Computed values

DFT (r2SCAN) predicts that monoclinic ordered Ga0.25In0.25Al0.5N [C2/m] has a mean distance from the Ga site to its 6 nearest neighbours of 2.155 Å.